DFT results

BaBeSi (Pnma) by LAK => density of states within about 0.4 eV of the Fermi energy 0.229 states/eV per atom